DFT results

formula, case, method, remark, energy of segregation from the same kind of site in bulk RuAl to the most stable site (negative if bound) [eV]
W substituting for Ru at the Σ3 (112)[1-10] symmetric tilt grain boundary in CsCl-type RuAl, 1.15 solute atoms per nm², r2SCAN meta-GGA, not checked against measurements, -0.70